Q: What does rev-vdW-DF2 give for CH3(ads) on Al3Sc(111), mixed Al–Sc termination (1.16 nm² cell)?
A: The work function Φ at 0.9 nm⁻² is 4.29 eV, the mean net charge per adsorbate from Bader analysis, coverage 0.9 per nm² is -0.76 e, the work function Φ at 3.4 nm⁻² is 3.88 eV, the mean net charge per adsorbate from Bader analysis, coverage 3.4 per nm² is -0.77 e, the work function Φ at 5.2 nm⁻² is 3.71 eV and the mean net charge per adsorbate from Bader analysis, coverage 5.2 per nm² is -0.76 e.

Q: What does r2SCAN+rVV10 give for pseudomorphic Al on monolayer WS2 (2 monolayers)?
A: The work function is 4.44 eV, the shortest distance between the first layer and substrate S atoms is 2.55 angstrom, the QTAIM (Bader) charge per atom of the first layer is 0.23 e and the absolute Hirshfeld spin moment per atom of the top layer is 0.00 Bohr magnetons.

Q: What does r2SCAN+rVV10 give for a copper film strained to the in-plane lattice constant of fcc Co(111) (2 monolayers)?
A: The work function is 4.97 eV, the shortest distance between the first layer and substrate Co atoms is 2.53 angstrom, the QTAIM (Bader) charge per atom of the first layer is -0.01 e, the absolute Hirshfeld spin moment per atom of the top layer is 0.01 Bohr magnetons and the εd − EF (top layer) is -2.66 eV.

Task: estimate the RPBE on rescaled r2SCAN geometries result for a free-standing 1.12 nm thick (110) film of W (Im-3m) (5 atomic layers) (remark: this method missed its lab check on elements' work functions).
Answer: work function 4.63 eV

Task: estimate the RPBE on rescaled r2SCAN geometries result for a freestanding 0.79-nm-diameter nanowire oriented along the [100] direction of niobium (Im-3m, #229) (9 atoms per repeat) (remark: this method missed its lab check on elements' work functions).
Answer: work function 3.72 eV

Task: estimate the rev-vdW-DF2 result for an adlayer of Me-amd on Si-terminated NiSi2(111) (1.15 nm² cell, Me-amd: N,N'-dimethylacetamidinate).
Answer: work function Φ at 0.9 nm⁻² 3.32 eV, mean net charge per adsorbate from Bader analysis, coverage 0.9 per nm² -0.84 e, work function Φ at 1.7 nm⁻² 2.50 eV, mean net charge per adsorbate from Bader analysis, coverage 1.7 per nm² -0.89 e, work function Φ at 2.6 nm⁻² 1.99 eV and mean net charge per adsorbate from Bader analysis, coverage 2.6 per nm² -0.92 e

Q: What does rev-vdW-DF2 give for NH3 adsorbed on Al-terminated γ-TiAl(110) (1.37 nm² cell)?
A: The work function Φ at 0.7 nm⁻² is 3.58 eV, the mean net charge per adsorbate from Bader analysis, coverage 0.7 per nm² is -0.06 e, the work function Φ at 2.9 nm⁻² is 2.22 eV, the mean net charge per adsorbate from Bader analysis, coverage 2.9 per nm² is -0.11 e, the work function Φ at 4.4 nm⁻² is 1.94 eV and the mean net charge per adsorbate from Bader analysis, coverage 4.4 per nm² is -0.16 e.

Q: What does RPBE on rescaled r2SCAN geometries give for a freestanding 1.11-nm-thick (111)-oriented thin film of iridium (Fm-3m, #225) (5 atomic layers, with 7.8 N atoms/nm² adsorbed in an ordered layer on the top face) (remark: this method missed its lab check on elements' work functions)?
A: The electron work function W, mean of the top and bottom sides is 5.69 eV.

Q: What does rev-vdW-DF2 give for SiH* on Ni-terminated δ-Ni2Si(100) (b < a < c) (1.05 nm² cell)?
A: The work function Φ at 1.0 nm⁻² is 4.90 eV, the mean net charge per adsorbate from Bader analysis, coverage 1.0 per nm² is 0.31 e, the work function Φ at 7.6 nm⁻² is 4.87 eV, the mean net charge per adsorbate from Bader analysis, coverage 7.6 per nm² is 0.25 e, the work function Φ at 9.6 nm⁻² is 4.53 eV and the mean net charge per adsorbate from Bader analysis, coverage 9.6 per nm² is 0.27 e.

Task: estimate the r2SCAN+rVV10 result for pseudomorphic Co on Ag(110) (2 monolayers) (remark: two layers have merged into one denser, buckled layer).
Answer: work function 4.56 eV, shortest distance between the first layer and substrate Ag atoms 2.71 angstrom, QTAIM (Bader) charge per atom of the first layer 0.05 e, absolute Hirshfeld spin moment per atom of the top layer 2.06 Bohr magnetons and εd − EF (top layer) -1.68 eV

Task: estimate the rev-vdW-DF2 result for an adlayer of ZrCp on Si-terminated ZrSi2(021) (axes c < a < b) (1.53 nm² cell).
Answer: work function Φ at 0.7 nm⁻² 4.57 eV, mean net charge per adsorbate from Bader analysis, coverage 0.7 per nm² 0.94 e, work function Φ at 1.3 nm⁻² 4.35 eV, mean net charge per adsorbate from Bader analysis, coverage 1.3 per nm² 0.91 e, work function Φ at 2.0 nm⁻² 4.18 eV and mean net charge per adsorbate from Bader analysis, coverage 2.0 per nm² 0.87 e

Task: estimate the rev-vdW-DF2 result for NH(ads) on Ni(111) (0.85 nm² cell).
Answer: work function Φ at 1.2 nm⁻² 4.99 eV, mean net charge per adsorbate from Bader analysis, coverage 1.2 per nm² -0.61 e, work function Φ at 4.7 nm⁻² 3.99 eV, mean net charge per adsorbate from Bader analysis, coverage 4.7 per nm² -0.63 e, work function Φ at 7.1 nm⁻² 3.40 eV and mean net charge per adsorbate from Bader analysis, coverage 7.1 per nm² -0.62 e

Task: estimate the rev-vdW-DF2 result for OH adlayer on Si-terminated TiSi2 (C54) (111) (1.36 nm² cell) (remark: the surface itself rearranges; at best metastable in rev-vdW-DF2; may be far too high, as forms that rebuild the surface were set aside).
Answer: work function Φ at 15.4 nm⁻² 3.77 eV, mean net charge per adsorbate from Bader analysis, coverage 15.4 per nm² -0.81 e, work function Φ at 17.6 nm⁻² 4.03 eV and mean net charge per adsorbate from Bader analysis, coverage 17.6 per nm² -0.79 e

Q: What does RPBE on rescaled r2SCAN geometries give for a freestanding 0.74-nm-thick (10-10)-oriented thin film of vanadium disilicide (P6222, #180) (11 atomic layers, both faces Si-terminated and cut 0.64 Å above the next Si layer) (remark: this method missed its lab check on elements' work functions)?
A: The work function is 4.31 eV.

Q: What does rev-vdW-DF2 give for an adlayer of atomic N on Si-terminated MnP-type RhSi(011) (axes b < a < c) (1.58 nm² cell) (remark: the surface itself rearranges; at best metastable in rev-vdW-DF2; lies above a mixture of thinner and denser layers in rev-vdW-DF2; the program warned about an electronic state)?
A: The work function Φ at 13.3 nm⁻² is 5.80 eV and the mean net charge per adsorbate from Bader analysis, coverage 13.3 per nm² is -1.64 e.

Task: estimate the rev-vdW-DF2 result for a layer of NH2 adsorbed on the silicon-terminated (210) face of TiSi (indexed with b < c < a) (0.97 nm² cell) (remark: the surface itself rearranges; at best metastable in rev-vdW-DF2).
Answer: work function Φ at 14.4 nm⁻² 2.01 eV and mean net charge per adsorbate from Bader analysis, coverage 14.4 per nm² -0.79 e